DFT results

r²SCAN predicts that Ru₃Pt₅Co₂Si₅ (R3m) has a density of 11.07 g/cm³, a mean distance to the nearest neighbour of 2.398 Å, a lattice constant a of 3.868 Å, a lattice constant c of 53.36 Å and a mean distance from the Ru site to its 8 nearest neighbours of 2.544 Å.
r2SCAN+rVV10 predicts that SnHfSeTe₃ (Pm) has a density of 6.730 g/cm³, a mean distance to the nearest neighbour of 2.789 Å, a lattice constant a of 6.698 Å, a lattice constant b of 3.892 Å, a lattice constant c of 7.184 Å and a β of the conventional cell of 90.66 °.
r2SCAN+rVV10 predicts that ZnGeTe (P3m1) has a density of 6.632 g/cm³, a mean distance to the nearest neighbour of 2.739 Å, a lattice constant a of 3.931 Å, a lattice constant c of 4.969 Å and a mean distance from the Zn site to its 6 nearest neighbours of 2.764 Å.
GGA-PBEsol predicts that CdHgZnTe3 (P3m1) has a density of 6.544 g/cm³, a mean distance to the nearest neighbour of 2.724 Å, a lattice constant a of 4.494 Å, a lattice constant c of 11.04 Å and a mean distance from the Te site to its 4 nearest neighbours of 2.757 Å.
r²SCAN predicts that Au₄Zr (I4/m) has a density of 16.19 g/cm³, a mean distance to the nearest neighbour of 2.888 Å, a lattice constant a of 6.629 Å, a lattice constant c of 4.105 Å and a mean distance from the Zr site to its 12 nearest neighbours of 2.932 Å.
r²SCAN gives Ti₂WZr₂C₅ (R-3m) (R-3m ordering, 25% unlike pairs) a density of 7.678 g/cm³, a mean distance to the nearest neighbour of 2.219 Å, a lattice constant a of 3.172 Å and a lattice constant c of 77.75 Å.
r²SCAN predicts that ordered Zn₀.₅Cd₁.₅TaPd₉ (I4mm) has a density of 11.99 g/cm³, a mean distance to the nearest neighbour of 2.743 Å, a lattice constant a of 5.571 Å, a lattice constant c of 23.92 Å and a mean distance from the Zn site to its 12 nearest neighbours of 2.793 Å.
r²SCAN predicts that Ga₂ZnCuY₄ (R-3m) has a density of 5.805 g/cm³, a mean distance to the nearest neighbour of 3.045 Å, a lattice constant a of 5.015 Å, a lattice constant c of 24.59 Å and a mean distance from the Y site to its first shell of neighbours of 3.194 Å.
r²SCAN predicts that TaTi₄Si₅ (P4/mmm) has a density of 5.845 g/cm³, a mean distance to the nearest neighbour of 2.718 Å, a lattice constant a of 2.766 Å, a lattice constant c of 19.04 Å and a mean distance from the Si site to its 12 nearest neighbours of 2.742 Å.
r²SCAN predicts that TiScGeN (P-3m1) has a density of 5.317 g/cm³, a mean distance to the nearest neighbour of 2.300 Å, a lattice constant a of 3.139 Å, a lattice constant c of 13.14 Å and a mean distance from the Ge site to its 12 nearest neighbours of 2.964 Å.
r²SCAN gives In₃Pt₃Sc₂Zr (Amm2) a density of 10.57 g/cm³, a mean distance to the nearest neighbour of 2.793 Å, a lattice constant a of 3.497 Å, a lattice constant b of 13.13 Å, a lattice constant c of 7.598 Å and a mean distance from the In site to its 4 nearest neighbours of 2.750 Å.
r²SCAN gives FeKP (P4/nmm) (1.5 GPa) a density of 3.043 g/cm³, a mean distance to the nearest neighbour of 2.524 Å and a mean distance from the K site to its 18 nearest neighbours of 3.878 Å.
GGA-PBEsol gives CsH₃Cd₂S₂O₁₀ (C2/m) a density of 4.242 g/cm³, a mean distance to the nearest neighbour of 1.526 Å, a lattice constant a of 9.356 Å, a lattice constant b of 6.983 Å, a lattice constant c of 7.617 Å and a β of the conventional cell of 113.0 °.
HSE06+D3 predicts that C₇H₈O₂Se (P-1) has a density of 1.835 g/cm³, a mean distance to the nearest neighbour of 1.189 Å, a lattice constant a of 7.790 Å, a lattice constant b of 7.700 Å, a lattice constant c of 7.952 Å and a mean distance from the Se site to its 2 nearest neighbours of 1.853 Å.
HSE06+D3 gives Ba₂SOCl₂ (C2) a density of 3.850 g/cm³, a mean distance to the nearest neighbour of 2.457 Å, a lattice constant a of 8.137 Å, a lattice constant c of 8.078 Å and a β of the conventional cell of 90.62 °.
r²SCAN predicts that CaO (P6₃mc) has a density of 2.611 g/cm³, a mean distance to the nearest neighbour of 2.257 Å, a lattice constant a of 3.747 Å, a lattice constant c of 11.73 Å and a mean distance from the Ca site to its 4 nearest neighbours of 2.264 Å. In the lab, CaO (Fm-3m) shows a density of 3.3 g/cm³ (298 K).